Computed values

Formula, Symmetry, Method, Result
zinc beryllium sulfide (Zn4BeS5), "I-4m2, No. 119", DFT-r2SCAN, formation energy -1.01 eV per atom
Al2SiTe, Pna21, DFT-r2SCAN, bulk modulus 58 GPa